First-principles data

Fe$_5$SiB$_2$ (space group I4/mcm) / DFT-PBEsol / mean spin polarization of the phonon-limited electrical conductivity 23 % / maximum current spin polarization in any direction (electron–phonon scattering only) 24 % / magnitude of the mean phonon-limited current spin polarization 23 % / intrinsic (phonon-limited) resistivity along the easy transport direction at 300 K 61.74 μΩ-cm
Ga$_2$SiTe (space group Pna2$_1$), gap: HSE06, wavelength: 2000, thickness: 500 / DFT-r2SCAN / computed E$_P$ at the smallest direct gap 0.00 eV
Na$_2$PtSe$_2$ (space group Cmc2$_1$) / r2SCAN+rVV10 / mass per unit volume 6.04 g/cc / decomposition energy (negative if stable) -30 meV atom⁻¹ / E$_{coh}$ 3.69 eV per atom
ScInN2 (space group Pmc21) / DFT-r2SCAN / average sound velocity v$_m$ 3.39 km s⁻¹ / longitudinal sound velocity along the fastest direction 6.66 km s⁻¹ / minimum sound velocity over all directions 2.59 km s⁻¹ / Z$_{ac}$ (polycrystalline) 32.8 MRayl / minimum lattice thermal conductivity at 300 K (Cahill model) 0.97 W/m-K